First-principles data

Compound	Symmetry	System	Functional	Remark	Ionization potential (IP) [eV]	measured
ordered Sb2Se1.5Te1.5	-	sulfur incorporated on the selenium sublattice (SSe) (6-fold site) in a sheet, 1 of 6 replaced	DFT (r2SCAN)	-	5.32	-
Bi3SbTe6	Pm, #6	two-dimensional (2D) nanosheet, 3L	DFT (LDA)	doubtful	5.12	-
6H-SZn (10-10) surface	-	t_film = 11.1 Å	HSE06@PBE	-	5.90	SZn (phase not stated): ionisation energy 7.5 eV
CdI2-type Br2Mg	-	two-dimensional (2D) nanosheet, 1 monolayer	r2SCAN+D3(BJ)	-	7.72	-
α-quartz GeO2 (0001) surface	-	t_film = 9.5 Å	LAK	-	8.74	-
AsGa2N (11-20) surface	P3m1, #156	t_film = 7.3 Å	RPBE	-	4.90	-
2H-CuGaO2	P63/mmc	(11-20) surface, 6.0 Å film	DFT-PBE	-	4.92	-
BeMgO2 (11-20) surface	P3m1, #156	t_film = 7.6 Å	HSE06@PBE	-	6.69	-
ordered InSe0.5S0.5	P3m1, #156	two-dimensional (2D) nanosheet, 4L	PBEsol+D3(BJ)	doubtful	5.57	-
Li2ClI	R-3m	(11-20) surface, 6.0 Å film	RPBE	-	5.42	-
ordered ZnSe0.5Te0.5 (11-20) surface	P3m1, #156	t_film = 8.4 Å	PBE+D3(BJ)	-	5.53	-
ordered Hf0.5Ti0.5O2 (010) surface	P21/m, #11	t_film = 3.6 Å	DFT-PBEsol	-	7.92	-